DFT-HSE06 predicts that VCu3 (I4/mmm) has a mean atomic volume of 12 Å3/atom.
revTPSS predicts that AgSnSb (silver tin antimonide) (F-43m) has a ΔH_f of 0.0 eV/atom.
DFT-r2SCAN predicts that Ti2Ni3 (C2/m) has a ΔH_f of -0.4 eV/atom.
DFT-HSE06 predicts that Cs3Tl2InO6 (C2/m) has a calculated band-gap energy of 2.4 eV.
DFT-PBEsol gives intermetallic ZrIn6 (Fm-3m) an electronic DOS in a window of about ±0.2 eV centered on the Fermi energy of 0.514 states/eV per atom.
DFT-PBEsol gives Ga3InP2Sb2 (P-4m2) a ΔH_f of -0.2 eV/atom.
DFT (LDA) predicts that Ca2NaOSb (P4/mmm) has a single-crystal elastic constant C33 of 122.8 GPa, a single-crystal elastic constant C44 of 48.33 GPa, a Poisson's ratio (Voigt–Reuss–Hill average) of 0.187, a speed of sound (longitudinal, polycrystalline) of 5.701 km/s, a polycrystalline shear wave velocity of 3.537 km/s and a Debye temperature (elastic) of 427.7 K.
PET-OMat-S (machine-learned potential) predicts that YLu3Ni4Sb4 (yttrium lutetium nickel antimonide) (P-43m) has a bulk modulus B of 91 GPa.
DFT-r2SCAN predicts that FrLiHgS2 (francium lithium mercury sulfide) (I-4m2) (+0.75% shear deformation between [110] and [001]) has a static dielectric constant ε_0 of 13.
DFT-HSE06 gives intermetallic HfZn2Ga (F222) (remark: doubtful: the cell and its end members may not have kept one structure) an E_mix (ref. HfGa3 and HfZn3, both I4/mmm) of 91.89 meV per atom.
DFT-HSE06 predicts that ScIn3GaN5 (scandium indium gallium nitride) (R3m) has a mean atomic volume of 14 Å3/atom.
DFT-r2SCAN predicts that zinc-blende BeS (F-43m) (under uniaxial strain of +1% in the [110] direction) has a lowest optical phonon frequency at Γ (imaginary shown as negative) of 545.9 cm^-1, an average lattice thermal conductivity at 300 K of 142.7 W/m-K and a Tr(κ_L)/3 at 300 K with zero isotopic mass variance of 154.4 W/m-K.
DFT-r2SCAN predicts that Ca2FeAgO6 (calcium iron silver oxide) (R-3) has a lowest optical phonon frequency at Γ (imaginary shown as negative) of 42.01 cm^-1.
DFT-HSE06 gives intermetallic AuIn (Pm-3m) a mean atomic volume of 21 Å3/atom.
rSCAN gives BaCa2Ni4Si4Sr (I4mm) (remark: doubtful: it includes the strain energy of another functional's geometry) an E_mix (ref. BaCaNi2Si2 and SrCaNi2Si2, both P4mm) of -1.557 meV per atom.
SevenNet-l3i5 (machine-learned potential) predicts that intermetallic ZrAgCu (I4mm) has a mean atomic volume of 17 Å3/atom.
HISS predicts that intermetallic Ta2Ni2Sn (Cmmm) has a Debye temperature (elastic) of 329.3 K.
TASK predicts that LaAuO2 (lanthanum gold oxide) (R-3m) ((0001) plane strained biaxially by +1%) has a calculated band-gap energy of 3.6 eV.
HISS+SOC predicts that RbMgAuSe2 (Cmme) has a calculated direct gap E_g,dir of 3.196 eV.
Experiment gives unstrained CSi (6H, P63mc) a static permittivity of 10.2 (low frequency). DFT-PBEsol predicts that moissanite-6H (CSi) ((11-20) plane strained biaxially by +1%) has a static dielectric constant ε_0 of 11.
vdW-DF2 gives MgMoSe4 (P2/c) an electronic DOS in a window of about ±0.4 eV centered on the Fermi energy of 0.495 states/eV per atom.
DFT-HSE06 gives InPd (P63/mmc) a lowest optical phonon frequency at Γ (imaginary shown as negative) of 119.6 cm^-1.
DFT-HSE06 predicts that Zr4ZnInN2 (P-6m2) has an electronic DOS in a window of about ±0.2 eV centered on the Fermi energy of 0.301 states/eV per atom.
DFT-r2SCAN gives Cu3Al (I4/mmm) a cell parameter a of 3.618 Å, a cell parameter along the c axis of 7.365 Å, a calculated density of 7.497 g/cm^3 and a mean nearest-neighbor separation of 2.558 Å.